Calculated properties

compound; system; functional; remark; result
non-crystalline HfO₂ bearing 6.7 surface OH groups per nm²; "reaction O-Zr(C5H5)(NMe2)2* + H2O → O-Zr(C5H5)(NMe2)(OH)* + HNMe2 (co-reactant's ligand exchange; following O-H* + ZrCp(NMe2)3 → O-Zr(C5H5)(NMe2)2* + HNMe2; the grafted Zr is bonded to one O and one OH of the surface), 1.19 nm² surface cell"; r2SCAN+rVV10; one patch of a glass that a learned potential made; "new Zr-O bond length in the product 2.05 Å; new H-O bond length in the product 0.99 Å"
non-crystalline InGaZnO₄ with 6.9 surface OH per nm²; "reaction O-Zr(C5H5)(NMe2)2* + H2O → O-Zr(C5H5)(NMe2)(OH)* + HNMe2 (co-reactant's ligand exchange; following O-H* + ZrCp(NMe2)3 → O-Zr(C5H5)(NMe2)2* + HNMe2; the grafted Zr is bonded to two O of the surface), surface cell area 1.16 nm²"; r2SCAN+rVV10; one patch of a glass that a learned potential made; length of the newly formed Zr-O bond in the product 2.00 Å